Relaxed structures from a DFT study of the reaction O-SiHMe2* + O3 → O-SiMe2(OOOH)* (oxidant's insertion; following O-H* + SiH2Me2 → O-SiHMe2* + H2; the grafted Si is bonded to one O of the surface) on α-cristobalite SiO2(101) with 4.9 single silanols per nm²

They can include metastable forms and reference structures, such as a clean host or a free molecule. Learned potentials proposed many of the starting structures, and made any amorphous part.

A slab (C2H22O64Si33), relaxed in r2SCAN+rVV10 with the first 40 atoms held:
121
Lattice="12.8567 0 0 -2.0524 12.6918 0 0 0 25" pbc="T T F"
H 7.08 2.814 6
H 3.353 5.987 6
H -0.375 9.16 6
H 8.755 12.333 6
H 1.73 0.184 6.474
H 10.859 3.357 6.474
H 7.132 6.53 6.474
H 3.405 9.703 6.474
O 5.86 1.102 7.332
O 2.133 4.275 7.332
O 11.262 7.448 7.332
O 7.535 10.621 7.332
Si 6.589 2.542 7.355
Si 2.862 5.715 7.355
Si -0.866 8.888 7.355
Si 8.264 12.061 7.355
Si 2.254 0.295 7.843
O 9.267 0.518 7.774
Si 11.383 3.467 7.843
O 5.539 3.691 7.774
Si 7.656 6.64 7.843
O 1.812 6.864 7.774
Si 3.929 9.813 7.843
O 10.941 10.037 7.774
O 0 2.816 7.898
O 9.129 5.989 7.898
O 5.402 9.162 7.898
O 1.675 12.335 7.898
Si 5.232 0.017 8.345
O 2.383 1.84 8.29
Si 1.505 3.19 8.345
O 11.512 5.013 8.29
Si 10.634 6.363 8.345
O 7.785 8.186 8.29
Si 6.907 9.536 8.345
O 4.058 11.358 8.29
O 7.806 2.577 8.414
O 4.078 5.75 8.414
O 0.351 8.923 8.414
O 9.481 12.096 8.414
Si 10.775 11.237 8.849
Si 9.107 1.72 8.852
O 10.408 2.677 8.863
Si 5.379 4.893 8.853
O 6.681 5.848 8.863
Si 1.65 8.065 8.854
O 2.952 9.021 8.864
O -0.774 12.187 8.866
O 5.254 0.626 9.842
O 1.529 3.823 9.828
O 10.665 7.009 9.82
O 6.93 10.181 9.821
O 10.525 10.663 10.336
O 8.929 1.152 10.352
O 5.194 4.332 10.357
O 1.461 7.493 10.354
O 0.105 2.135 11.247
O 9.212 5.333 11.216
O 5.46 8.525 11.227
Si 4.603 0.401 11.3
Si 0.867 3.564 11.271
Si 9.99 6.752 11.256
Si 6.257 9.937 11.261
O 1.728 11.699 11.299
O 3.613 1.637 11.623
O -0.162 4.762 11.61
O 8.962 7.948 11.592
O 5.248 11.147 11.603
Si 9.405 1.364 11.887
Si 5.675 4.552 11.889
Si 1.925 7.7 11.893
Si 11.037 10.834 11.861
O -0.353 10.183 12.003
O 10.876 0.75 12.136
O 7.145 3.939 12.136
O 3.402 7.102 12.142
O 9.525 2.93 12.265
O 5.787 6.118 12.267
O 2.023 9.26 12.291
O -1.672 12.392 12.266
O 5.759 0.403 12.433
Si 12.429 1.094 12.38
O 2.026 3.596 12.401
Si 8.694 4.308 12.367
O 11.148 6.764 12.387
Si 4.947 7.492 12.371
O 7.418 9.938 12.386
Si 1.157 10.624 12.37
Si -0.391 5.897 12.745
Si 8.729 9.064 12.745
O 8.345 0.597 12.83
Si 3.366 2.765 12.758
O 4.624 3.776 12.843
O 0.88 6.893 12.833
O 10.007 10.052 12.836
Si 5.051 12.254 12.775
O -0.193 1.77 13.845
O 8.921 5.014 13.821
O 5.162 8.196 13.829
O 1.26 11.283 13.833
H 0.708 1.715 14.189
O 3.034 2.067 14.192
H 9.822 4.961 14.171
O -0.742 5.19 14.171
H 6.066 8.172 14.172
O 8.375 8.328 14.154
H 4.938 10.568 14.23
O 4.879 11.529 14.214
H -0.358 4.323 14.342
H 8.71 7.433 14.282
H 3.594 1.333 14.463
H 1.365 8.393 15.142
H 2.968 9.117 15.273
Si 1.198 10.842 15.432
C 1.947 9.16 15.658
H -0.239 10.814 15.82
H 3.099 12.3 15.996
H 3.614 0.416 16.397
C 2.093 12.152 16.396
H 1.976 8.895 16.718
H 2.19 11.851 17.442

A slab (C2H22O64Si33), relaxed in r2SCAN+rVV10 with the first 40 atoms held:
121
Lattice="12.8567 0 0 -2.0524 12.6918 0 0 0 25" pbc="T T F"
H 7.08 2.814 6
H 3.353 5.987 6
H -0.375 9.16 6
H 8.755 12.333 6
H 1.73 0.184 6.474
H 10.859 3.357 6.474
H 7.132 6.53 6.474
H 3.405 9.703 6.474
O 5.86 1.102 7.332
O 2.133 4.275 7.332
O 11.262 7.448 7.332
O 7.535 10.621 7.332
Si 6.589 2.542 7.355
Si 2.862 5.715 7.355
Si -0.866 8.888 7.355
Si 8.264 12.061 7.355
Si 2.254 0.295 7.843
O 9.267 0.518 7.774
Si 11.383 3.467 7.843
O 5.539 3.691 7.774
Si 7.656 6.64 7.843
O 1.812 6.864 7.774
Si 3.929 9.813 7.843
O 10.941 10.037 7.774
O 0 2.816 7.898
O 9.129 5.989 7.898
O 5.402 9.162 7.898
O 1.675 12.335 7.898
Si 5.232 0.017 8.345
O 2.383 1.84 8.29
Si 1.505 3.19 8.345
O 11.512 5.013 8.29
Si 10.634 6.363 8.345
O 7.785 8.186 8.29
Si 6.907 9.536 8.345
O 4.058 11.358 8.29
O 7.806 2.577 8.414
O 4.078 5.75 8.414
O 0.351 8.923 8.414
O 9.481 12.096 8.414
Si 10.775 11.237 8.849
Si 9.107 1.72 8.853
O 10.408 2.677 8.862
Si 5.379 4.893 8.853
O 6.681 5.848 8.863
Si 1.649 8.065 8.852
O 2.952 9.02 8.865
O -0.774 12.188 8.866
O 5.257 0.635 9.837
O 1.529 3.826 9.827
O 10.67 7.01 9.82
O 6.92 10.179 9.824
O 1.452 7.486 10.349
O 10.53 10.662 10.337
O 8.936 1.151 10.354
O 5.194 4.327 10.356
O 0.113 2.13 11.245
O 9.214 5.333 11.213
O 5.475 8.515 11.242
Si 4.611 0.397 11.295
Si 0.871 3.561 11.27
Si 9.995 6.751 11.255
Si 6.263 9.932 11.273
O 1.742 11.689 11.275
O 3.608 1.62 11.629
O -0.161 4.756 11.615
O 8.971 7.948 11.593
O 5.25 11.136 11.63
Si 9.413 1.366 11.889
Si 5.678 4.541 11.889
Si 1.93 7.684 11.883
Si 11.047 10.833 11.859
O -0.34 10.186 11.999
O 10.883 0.75 12.142
O 7.15 3.93 12.128
O 3.405 7.079 12.113
O 9.535 2.934 12.263
O 5.79 6.105 12.273
O 2.034 9.246 12.28
Si 1.177 10.615 12.346
O -1.664 12.39 12.268
O 5.764 0.396 12.426
Si 12.437 1.093 12.381
O 2.034 3.596 12.395
Si 8.697 4.307 12.363
O 11.154 6.762 12.386
Si 4.944 7.477 12.375
O 7.436 9.938 12.386
Si -0.388 5.893 12.747
Si 8.743 9.062 12.75
O 8.351 0.605 12.832
Si 3.366 2.755 12.758
O 4.632 3.756 12.842
O 0.886 6.886 12.832
O 10.023 10.05 12.839
Si 5.061 12.258 12.791
O -0.175 1.768 13.845
O 8.919 5.017 13.817
O 5.115 8.168 13.839
O 1.312 11.27 13.814
H 0.739 1.748 14.161
O 3.011 2.067 14.193
H 9.819 4.965 14.168
O -0.743 5.194 14.175
H 6.014 8.207 14.191
O 8.405 8.327 14.161
H 8.699 7.414 14.265
H 4.697 10.645 14.297
O 4.926 11.579 14.251
H -0.351 4.333 14.359
H 3.543 1.316 14.474
H -0.153 8.752 14.885
Si 1.353 10.645 15.353
H 2.588 9.825 15.48
H -1.067 10.146 15.469
C -0.144 9.577 15.603
H 2.338 12.682 16.334
H 2.614 0.057 16.388
C 1.431 12.096 16.507
H -0.157 9.141 16.605
H 1.454 11.768 17.548

A slab (C2H22O64Si33), relaxed in r2SCAN+rVV10 with the first 40 atoms held:
121
Lattice="12.8567 0 0 -2.0524 12.6918 0 0 0 25" pbc="T T F"
H 7.08 2.814 6
H 3.353 5.987 6
H -0.375 9.16 6
H 8.755 12.333 6
H 1.73 0.184 6.474
H 10.859 3.357 6.474
H 7.132 6.53 6.474
H 3.405 9.703 6.474
O 5.86 1.102 7.332
O 2.133 4.275 7.332
O 11.262 7.448 7.332
O 7.535 10.621 7.332
Si 6.589 2.542 7.355
Si 2.862 5.715 7.355
Si -0.866 8.888 7.355
Si 8.264 12.061 7.355
Si 2.254 0.294 7.843
O 9.266 0.518 7.774
Si 11.383 3.467 7.843
O 5.539 3.691 7.774
Si 7.656 6.64 7.843
O 1.812 6.864 7.774
Si 3.929 9.813 7.843
O 10.942 10.037 7.774
O 0 2.816 7.898
O 9.129 5.989 7.898
O 5.402 9.162 7.898
O 1.675 12.335 7.898
Si 5.232 0.017 8.345
O 2.383 1.84 8.29
Si 1.505 3.19 8.345
O 11.512 5.013 8.29
Si 10.634 6.363 8.345
O 7.785 8.186 8.29
Si 6.907 9.536 8.345
O 4.058 11.358 8.29
O 7.806 2.577 8.414
O 4.078 5.75 8.414
O 0.351 8.923 8.414
O 9.48 12.096 8.414
Si 10.775 11.238 8.847
Si 9.108 1.72 8.852
O 10.408 2.677 8.863
Si 5.378 4.893 8.854
O 6.68 5.848 8.863
Si 1.649 8.065 8.853
O 2.952 9.019 8.864
O -0.774 12.188 8.866
O 5.249 0.623 9.843
O 1.531 3.828 9.826
O 10.669 7.011 9.82
O 6.929 10.178 9.823
O 10.528 10.659 10.333
O 8.936 1.149 10.351
O 5.196 4.328 10.358
O 1.451 7.492 10.352
O 0.134 2.123 11.248
O 9.225 5.331 11.217
O 5.483 8.515 11.243
Si 4.622 0.391 11.312
Si 0.883 3.558 11.273
Si 10.003 6.749 11.26
Si 6.272 9.931 11.271
O 1.761 11.68 11.32
O -0.157 4.745 11.623
O 8.977 7.943 11.605
O 5.261 11.138 11.62
O 3.621 1.614 11.652
Si 11.058 10.826 11.849
Si 9.431 1.361 11.88
Si 5.69 4.539 11.887
Si 1.936 7.679 11.885
O -0.334 10.167 11.979
O 10.901 0.741 12.116
O 7.162 3.924 12.118
O 3.414 7.071 12.099
O 9.553 2.928 12.254
O 5.803 6.104 12.271
O 2.04 9.234 12.307
O -1.644 12.38 12.262
O 5.789 0.401 12.43
Si 12.453 1.081 12.376
O 2.049 3.599 12.393
Si 8.709 4.298 12.362
O 11.165 6.759 12.386
Si 4.95 7.472 12.368
O 7.441 9.935 12.388
Si 1.174 10.6 12.373
O 8.376 0.601 12.831
Si 3.379 2.76 12.77
O 4.648 3.757 12.847
Si -0.38 5.887 12.751
O 0.901 6.872 12.835
Si 8.75 9.065 12.753
O 10.032 10.052 12.834
Si 5.084 12.259 12.785
O -0.179 1.747 13.846
O 8.926 4.994 13.821
O 5.105 8.162 13.838
O 1.258 11.238 13.848
H 0.72 1.695 14.197
O 3.017 2.098 14.213
H 9.822 4.931 14.18
O -0.736 5.199 14.184
H 6 8.198 14.199
O 8.414 8.348 14.173
O 4.966 11.563 14.239
H 8.749 7.455 14.309
H 4.733 10.629 14.267
H -0.313 4.361 14.394
H 3.584 1.401 14.552
H -0.054 8.562 14.85
H -1.294 9.815 14.988
C -0.361 9.446 15.418
Si 0.981 10.728 15.405
H 2.943 9.238 15.527
C 2.561 10.072 16.123
H 0.554 11.952 16.136
H 3.329 10.846 16.164
H -0.568 9.124 16.441
H 2.399 9.705 17.139

A slab (C2H22O64Si33), relaxed in r2SCAN+rVV10 with the first 40 atoms held:
121
Lattice="12.8567 0 0 -2.0524 12.6918 0 0 0 25" pbc="T T F"
H 7.08 2.814 6
H 3.353 5.987 6
H -0.375 9.16 6
H 8.755 12.333 6
H 1.73 0.184 6.474
H 10.859 3.357 6.474
H 7.132 6.53 6.474
H 3.405 9.703 6.474
O 5.86 1.102 7.332
O 2.133 4.275 7.332
O 11.262 7.448 7.332
O 7.535 10.621 7.332
Si 6.589 2.542 7.355
Si 2.862 5.715 7.355
Si -0.866 8.888 7.355
Si 8.264 12.061 7.355
Si 2.254 0.295 7.843
O 9.267 0.518 7.774
Si 11.383 3.467 7.843
O 5.539 3.691 7.774
Si 7.656 6.64 7.843
O 1.812 6.864 7.774
Si 3.929 9.813 7.843
O 10.941 10.037 7.774
O 0 2.816 7.898
O 9.129 5.989 7.898
O 5.402 9.162 7.898
O 1.675 12.335 7.898
Si 5.232 0.017 8.345
O 2.383 1.84 8.29
Si 1.505 3.19 8.345
O 11.512 5.013 8.29
Si 10.634 6.363 8.345
O 7.785 8.186 8.29
Si 6.907 9.536 8.345
O 4.058 11.358 8.29
O 7.806 2.577 8.414
O 4.078 5.75 8.414
O 0.351 8.923 8.414
O 9.481 12.096 8.414
Si 10.775 11.238 8.848
Si 9.108 1.72 8.852
O 10.408 2.677 8.863
Si 5.378 4.893 8.854
O 6.681 5.847 8.863
Si 1.649 8.065 8.854
O 2.952 9.019 8.864
O -0.773 12.187 8.866
O 5.25 0.621 9.844
O 1.533 3.829 9.824
O 10.671 7.009 9.821
O 6.93 10.174 9.824
O 10.524 10.665 10.335
O 8.936 1.154 10.353
O 5.191 4.33 10.358
O 1.45 7.496 10.354
O 0.134 2.117 11.237
O 9.217 5.326 11.209
O 5.473 8.511 11.236
Si 4.619 0.385 11.31
Si 0.879 3.554 11.268
Si 9.999 6.744 11.256
Si 6.266 9.926 11.269
O 1.757 11.673 11.316
O 3.615 1.608 11.645
O -0.165 4.738 11.612
O 8.972 7.939 11.597
O 5.258 11.136 11.614
Si 9.421 1.366 11.885
Si 5.677 4.539 11.891
Si 1.924 7.679 11.892
Si 11.046 10.829 11.855
O -0.345 10.174 11.985
O 10.894 0.753 12.126
O 7.151 3.929 12.123
O 3.403 7.078 12.113
O 9.538 2.932 12.268
O 5.788 6.103 12.279
O 2.02 9.233 12.323
O -1.66 12.382 12.277
O 5.782 0.394 12.432
Si 12.448 1.09 12.377
O 2.043 3.596 12.389
Si 8.698 4.304 12.362
O 11.157 6.749 12.386
Si 4.942 7.476 12.37
O 7.43 9.924 12.39
Si 1.163 10.604 12.377
Si -0.389 5.872 12.747
O 8.368 0.597 12.83
Si 3.369 2.75 12.766
O 4.636 3.751 12.846
O 0.888 6.862 12.833
Si 8.743 9.054 12.751
O 10.018 10.048 12.834
Si 5.078 12.251 12.783
O -0.176 1.778 13.836
O 8.915 5.019 13.814
O 5.111 8.178 13.833
O 1.247 11.258 13.847
H 0.728 1.738 14.178
O 3.003 2.074 14.202
H 9.81 4.958 14.175
O -0.74 5.166 14.173
H 6.007 8.196 14.194
O 8.414 8.323 14.166
O 4.954 11.545 14.232
H -0.378 4.287 14.331
H 8.71 7.411 14.269
H 4.786 10.597 14.25
H 3.508 1.306 14.484
H -0.071 8.58 14.815
H -1.308 9.83 14.989
C -0.372 9.452 15.403
Si 0.974 10.731 15.402
H 2.926 9.23 15.51
C 2.551 10.064 16.111
H 0.551 11.951 16.142
H 3.324 10.832 16.151
H -0.57 9.11 16.422
H 2.39 9.693 17.126

A slab (C2H22O67Si33), relaxed in r2SCAN+rVV10 with the first 40 atoms held:
124
Lattice="12.8567 0 0 -2.0524 12.6918 0 0 0 25" pbc="T T F"
H 7.08 2.814 6
H 3.353 5.987 6
H -0.375 9.16 6
H 8.755 12.333 6
H 1.73 0.184 6.474
H 10.859 3.357 6.474
H 7.132 6.53 6.474
H 3.405 9.703 6.474
O 5.86 1.102 7.332
O 2.133 4.275 7.332
O 11.262 7.448 7.332
O 7.535 10.621 7.332
Si 6.589 2.542 7.355
Si 2.862 5.715 7.355
Si -0.866 8.888 7.355
Si 8.264 12.061 7.355
Si 2.254 0.295 7.843
O 9.267 0.518 7.774
Si 11.383 3.467 7.843
O 5.539 3.691 7.774
Si 7.656 6.64 7.843
O 1.812 6.864 7.774
Si 3.929 9.813 7.843
O 10.941 10.037 7.774
O 0 2.816 7.898
O 9.129 5.989 7.898
O 5.402 9.162 7.898
O 1.675 12.335 7.898
Si 5.232 0.017 8.345
O 2.383 1.84 8.29
Si 1.505 3.19 8.345
O 11.512 5.013 8.29
Si 10.634 6.363 8.345
O 7.785 8.186 8.29
Si 6.907 9.536 8.345
O 4.058 11.358 8.29
O 7.806 2.577 8.414
O 4.078 5.75 8.414
O 0.351 8.923 8.414
O 9.481 12.096 8.414
Si 1.648 8.065 8.849
Si 10.776 11.239 8.844
Si 9.107 1.718 8.853
O 10.408 2.676 8.863
Si 5.378 4.894 8.854
O 6.681 5.847 8.864
O 2.952 9.019 8.865
O -0.772 12.188 8.866
O 5.247 0.625 9.845
O 1.542 3.838 9.819
O 10.647 7.002 9.827
O 6.96 10.164 9.826
O 1.43 7.486 10.341
O 10.54 10.665 10.332
O 8.935 1.135 10.351
O 5.188 4.335 10.358
O 0.143 2.118 11.21
Si 4.639 0.388 11.321
Si 0.887 3.555 11.259
O 9.254 5.334 11.289
Si 10.023 6.758 11.294
O 5.502 8.519 11.265
Si 6.32 9.917 11.28
O 1.817 11.656 11.339
O -0.16 4.729 11.616
O 5.315 11.138 11.603
O 3.624 1.591 11.682
O 9.008 7.956 11.662
Si 11.096 10.841 11.836
Si 9.445 1.341 11.876
Si 5.699 4.532 11.884
Si 1.959 7.641 11.861
O 3.44 7.027 12.006
O -0.299 10.168 11.952
O 10.922 0.724 12.095
O 7.165 3.894 12.081
O -1.598 12.397 12.246
Si 12.471 1.084 12.346
O 9.555 2.905 12.251
O 5.816 6.09 12.298
O 2.069 9.195 12.302
O 5.821 0.409 12.428
O 2.05 3.584 12.38
Si 8.703 4.272 12.387
O 11.219 6.776 12.383
Si 4.958 7.455 12.364
O 7.476 9.92 12.406
Si 1.212 10.564 12.365
O 8.414 0.558 12.845
Si 3.382 2.762 12.778
O 4.66 3.747 12.845
Si -0.354 5.869 12.753
O 0.951 6.826 12.829
Si 8.813 9.094 12.806
O 10.087 10.092 12.846
Si 5.102 12.239 12.765
O -0.171 1.77 13.812
O 8.823 4.89 13.881
O 5.146 8.066 13.856
O 1.277 11.184 13.854
H 4.983 9.005 14.006
H 0.731 1.739 14.157
O 3.023 2.142 14.238
H 9.708 5.085 14.213
O -0.694 5.172 14.183
O 4.907 11.409 14.15
H -0.405 4.261 14.305
O 8.695 8.471 14.291
H 7.933 7.915 14.477
H 3.692 1.601 14.675
H -0.725 8.919 14.758
H 4.267 11.754 14.784
H 0.905 8.321 15.1
H -1.423 11.919 15.254
C 0.142 9.033 15.417
Si 0.752 10.783 15.367
O 4.987 0.418 15.542
H 1.865 0.33 15.872
C -0.547 11.992 15.905
H 1.959 10.924 16.255
H -0.175 8.765 16.427
O 5.161 0.614 16.798
H -0.876 11.781 16.925
O 3.802 12.457 17.396

A slab (C2H22O67Si33), relaxed in r2SCAN+rVV10 with the first 40 atoms held:
124
Lattice="12.8567 0 0 -2.0524 12.6918 0 0 0 25" pbc="T T F"
H 7.08 2.814 6
H 3.353 5.987 6
H -0.375 9.16 6
H 8.755 12.333 6
H 1.73 0.184 6.474
H 10.859 3.357 6.474
H 7.132 6.53 6.474
H 3.405 9.703 6.474
O 5.86 1.102 7.332
O 2.133 4.275 7.332
O 11.262 7.448 7.332
O 7.535 10.621 7.332
Si 6.589 2.542 7.355
Si 2.862 5.715 7.355
Si -0.866 8.888 7.355
Si 8.264 12.061 7.355
Si 2.254 0.295 7.843
O 9.267 0.518 7.774
Si 11.383 3.467 7.843
O 5.539 3.691 7.774
Si 7.656 6.64 7.843
O 1.812 6.864 7.774
Si 3.929 9.813 7.843
O 10.941 10.037 7.774
O 0 2.816 7.898
O 9.129 5.989 7.898
O 5.402 9.162 7.898
O 1.675 12.335 7.898
Si 5.232 0.017 8.345
O 2.383 1.84 8.29
Si 1.505 3.19 8.345
O 11.512 5.013 8.29
Si 10.634 6.363 8.345
O 7.785 8.186 8.29
Si 6.907 9.536 8.345
O 4.058 11.358 8.29
O 7.806 2.577 8.414
O 4.078 5.75 8.414
O 0.351 8.923 8.414
O 9.481 12.096 8.414
Si 10.777 11.239 8.843
Si 9.107 1.72 8.85
O 10.408 2.676 8.864
Si 5.378 4.894 8.854
O 6.681 5.848 8.864
Si 1.647 8.065 8.851
O 2.953 9.018 8.865
O -0.773 12.189 8.866
O 5.249 0.632 9.842
O 1.542 3.832 9.822
O 10.649 7.001 9.827
O 6.952 10.162 9.828
O 8.934 1.139 10.348
O 1.429 7.489 10.344
O 10.538 10.661 10.328
O 5.197 4.332 10.359
O 0.144 2.114 11.222
Si 4.647 0.378 11.317
Si 0.894 3.548 11.266
O 9.257 5.322 11.275
Si 10.024 6.748 11.291
O 5.518 8.493 11.266
Si 6.325 9.896 11.285
O 1.843 11.639 11.325
O -0.146 4.725 11.627
O 5.302 11.1 11.627
O 3.624 1.571 11.691
O 9.003 7.939 11.664
Si -1.75 10.83 11.829
Si 9.458 1.341 11.868
Si 5.706 4.52 11.886
Si 1.959 7.643 11.865
O -0.285 10.163 11.927
O 3.439 7.018 12
O 10.929 0.714 12.081
O 7.173 3.883 12.096
O -1.59 12.386 12.241
O 9.564 2.9 12.261
O 5.813 6.073 12.314
O 2.078 9.193 12.311
O 5.844 0.41 12.411
Si 12.478 1.069 12.351
O 2.063 3.57 12.382
Si 8.714 4.27 12.386
O 11.217 6.762 12.383
Si 4.956 7.439 12.366
O 7.487 9.911 12.404
Si 1.22 10.564 12.363
O 8.421 0.555 12.833
Si 3.389 2.744 12.786
O 4.678 3.719 12.847
Si -0.35 5.868 12.76
O 0.95 6.831 12.835
Si 8.822 9.083 12.804
O 10.099 10.074 12.835
Si 5.112 12.229 12.761
O -0.177 1.744 13.821
O 1.272 11.205 13.837
O 8.835 4.907 13.871
O 5.136 8.053 13.859
H 4.949 8.987 14.011
H 0.688 1.62 14.231
H 9.721 5.086 14.209
O -0.695 5.174 14.19
O 4.93 11.416 14.158
O 3.052 2.138 14.255
H -0.372 4.278 14.333
O 8.708 8.464 14.291
H 7.966 7.881 14.471
H 3.791 1.764 14.746
H -0.986 9.16 14.666
H 4.713 11.927 14.942
O 7.794 2.044 15.134
O 6.577 2.317 15.052
H 0.558 8.468 15.185
O 5.759 1.348 15.261
Si 0.613 10.933 15.331
C -0.174 9.254 15.391
H -0.407 11.997 15.55
H -0.598 9.064 16.38
H 2.76 10.365 16.397
H 2.441 12.102 16.525
C 1.982 11.112 16.575
H 1.611 10.973 17.593

A slab (C2H22O67Si33), relaxed in r2SCAN+rVV10 with the first 40 atoms held:
124
Lattice="12.8567 0 0 -2.0524 12.6918 0 0 0 25" pbc="T T F"
H 7.08 2.814 6
H 3.353 5.987 6
H -0.375 9.16 6
H 8.755 12.333 6
H 1.73 0.184 6.474
H 10.859 3.357 6.474
H 7.132 6.53 6.474
H 3.405 9.703 6.474
O 5.86 1.102 7.332
O 2.133 4.275 7.332
O 11.262 7.448 7.332
O 7.535 10.621 7.332
Si 6.589 2.542 7.355
Si 2.862 5.715 7.355
Si -0.866 8.888 7.355
Si 8.264 12.061 7.355
Si 2.254 0.295 7.843
O 9.267 0.518 7.774
Si 11.383 3.467 7.843
O 5.539 3.691 7.774
Si 7.656 6.64 7.843
O 1.812 6.864 7.774
Si 3.929 9.813 7.843
O 10.941 10.037 7.774
O 0 2.816 7.898
O 9.129 5.989 7.898
O 5.402 9.162 7.898
O 1.675 12.335 7.898
Si 5.232 0.017 8.345
O 2.383 1.84 8.29
Si 1.505 3.19 8.345
O 11.512 5.013 8.29
Si 10.634 6.363 8.345
O 7.785 8.186 8.29
Si 6.907 9.536 8.345
O 4.058 11.358 8.29
O 7.806 2.577 8.414
O 4.078 5.75 8.414
O 0.351 8.923 8.414
O 9.481 12.096 8.414
Si 9.104 1.719 8.848
Si 10.775 11.239 8.849
O 10.409 2.672 8.864
Si 5.38 4.893 8.853
O 6.681 5.849 8.863
Si 1.65 8.066 8.854
O 2.953 9.02 8.865
O -0.772 12.187 8.866
O 5.266 0.622 9.841
O 1.532 3.804 9.839
O 10.674 7.01 9.819
O 6.936 10.176 9.823
O 8.886 1.147 10.339
O 10.529 10.677 10.343
O 5.203 4.329 10.357
O 1.455 7.502 10.357
O 9.255 5.299 11.207
O 5.492 8.497 11.225
Si 4.636 0.375 11.303
O 0.15 2.101 11.286
Si 0.903 3.533 11.3
Si 10.014 6.727 11.257
Si 6.278 9.915 11.267
O 1.772 11.664 11.299
O 3.629 1.593 11.638
O 8.973 7.908 11.608
O 5.261 11.114 11.621
O -0.128 4.727 11.652
Si 9.414 1.334 11.857
Si 5.702 4.534 11.885
Si 1.94 7.683 11.892
Si 11.05 10.825 11.865
O 10.883 0.688 12.007
O -0.334 10.177 11.983
O 7.176 3.923 12.114
O 3.419 7.08 12.105
O 9.556 2.894 12.254
O 5.808 6.098 12.279
O 2.033 9.237 12.329
O -1.666 12.369 12.326
O 5.792 0.377 12.431
Si 12.405 1.062 12.382
O 2.075 3.566 12.418
Si 8.729 4.274 12.355
O 11.178 6.746 12.379
Si 4.96 7.468 12.364
O 7.443 9.909 12.387
Si 1.175 10.607 12.367
O 8.38 0.571 12.829
Si 3.413 2.727 12.773
O 4.662 3.749 12.84
Si -0.368 5.881 12.762
O 0.91 6.87 12.841
Si 8.75 9.034 12.752
O 10.032 10.019 12.833
Si 5.085 12.232 12.787
O 8.956 4.978 13.81
O 5.129 8.176 13.825
O 1.259 11.282 13.833
O 12.457 1.743 13.852
O 3.169 2.022 14.22
H 9.856 4.918 14.162
O -0.74 5.218 14.202
H 6.027 8.189 14.184
O 8.415 8.314 14.173
O 4.956 11.527 14.236
H 3.467 1.111 14.316
H 8.726 7.409 14.289
H 4.804 10.576 14.25
H 0.376 1.651 14.417
H -0.242 4.439 14.475
H -0.09 8.61 14.783
H -1.311 9.871 14.985
C -0.374 9.479 15.384
Si 0.985 10.745 15.385
H 2.929 9.234 15.479
O 1.508 3.902 15.696
C 2.556 10.06 16.091
H 3.333 10.824 16.145
H 0.572 11.967 16.129
O 1.305 1.843 16.318
H -0.563 9.127 16.4
O 1.778 2.994 16.531
H 2.388 9.674 17.099

A slab (C2H22O67Si33), relaxed in r2SCAN+rVV10 with the first 40 atoms held:
124
Lattice="12.8567 0 0 -2.0524 12.6918 0 0 0 25" pbc="T T F"
H 7.08 2.814 6
H 3.353 5.987 6
H -0.375 9.16 6
H 8.755 12.333 6
H 1.73 0.184 6.474
H 10.859 3.357 6.474
H 7.132 6.53 6.474
H 3.405 9.703 6.474
O 5.86 1.102 7.332
O 2.133 4.275 7.332
O 11.262 7.448 7.332
O 7.535 10.621 7.332
Si 6.589 2.542 7.355
Si 2.862 5.715 7.355
Si -0.866 8.888 7.355
Si 8.264 12.061 7.355
Si 2.254 0.294 7.843
O 9.266 0.518 7.774
Si 11.383 3.467 7.843
O 5.539 3.691 7.774
Si 7.656 6.64 7.843
O 1.812 6.864 7.774
Si 3.929 9.813 7.843
O 10.942 10.037 7.774
O 0 2.816 7.898
O 9.129 5.989 7.898
O 5.402 9.162 7.898
O 1.675 12.335 7.898
Si 5.232 0.017 8.345
O 2.383 1.84 8.29
Si 1.505 3.19 8.345
O 11.512 5.013 8.29
Si 10.634 6.363 8.345
O 7.785 8.186 8.29
Si 6.907 9.536 8.345
O 4.058 11.358 8.29
O 7.806 2.577 8.414
O 4.078 5.75 8.414
O 0.351 8.923 8.414
O 9.48 12.096 8.414
Si 10.775 11.238 8.848
Si 9.109 1.72 8.852
O 10.408 2.677 8.863
Si 5.379 4.893 8.854
O 6.68 5.849 8.863
Si 1.649 8.065 8.852
O 2.952 9.02 8.865
O -0.774 12.187 8.866
O 5.234 0.62 9.846
O 1.535 3.833 9.821
O 10.67 7.009 9.82
O 6.931 10.178 9.824
O 1.45 7.487 10.349
O 10.525 10.661 10.333
O 8.941 1.152 10.354
O 5.202 4.328 10.358
O 0.142 2.118 11.234
O 9.218 5.329 11.215
O 5.475 8.517 11.235
Si 4.615 0.401 11.322
Si 0.882 3.558 11.265
Si 10.001 6.745 11.257
Si 6.272 9.926 11.27
O 1.755 11.689 11.351
O -0.167 4.738 11.607
O 8.977 7.942 11.6
O 5.263 11.133 11.624
O 3.627 1.63 11.672
Si 9.438 1.368 11.882
Si 5.688 4.547 11.89
Si 1.933 7.673 11.883
Si 11.055 10.825 11.851
O -0.338 10.164 11.977
O 10.909 0.754 12.124
O 7.157 3.927 12.136
O 3.411 7.068 12.1
O 9.548 2.933 12.263
O 5.81 6.114 12.264
O 2.034 9.229 12.302
O -1.645 12.379 12.265
O 5.803 0.409 12.42
Si 12.465 1.087 12.374
O 2.042 3.606 12.387
Si 8.705 4.303 12.367
O 11.162 6.752 12.386
Si 4.947 7.474 12.364
O 7.437 9.925 12.391
Si 1.167 10.594 12.388
Si -0.384 5.874 12.742
O 8.39 0.596 12.831
Si 3.373 2.778 12.789
O 0.897 6.859 12.828
Si 8.75 9.058 12.752
O 10.026 10.052 12.834
Si 5.092 12.263 12.775
O 4.636 3.787 12.851
O -0.154 1.766 13.836
O 8.931 5.01 13.821
O 5.103 8.167 13.832
O 1.245 11.2 13.875
H 0.749 1.719 14.18
O 2.998 2.142 14.232
H 9.834 4.959 14.166
O -0.738 5.171 14.17
H 5.999 8.208 14.19
O 8.424 8.331 14.171
O 4.963 11.591 14.244
H -0.351 4.306 14.344
H 8.725 7.422 14.28
H 4.702 10.665 14.288
H 3.649 1.598 14.698
H -0.056 8.481 14.766
O 6.289 2.016 14.852
H -1.304 9.718 14.959
C -0.368 9.337 15.371
Si 0.962 10.633 15.412
H 2.938 9.157 15.465
O 6.107 1.208 15.795
O 4.933 0.735 15.938
C 2.545 9.954 16.104
H 3.304 10.732 16.195
H 0.512 11.814 16.195
H -0.571 8.971 16.38
H 2.382 9.53 17.097
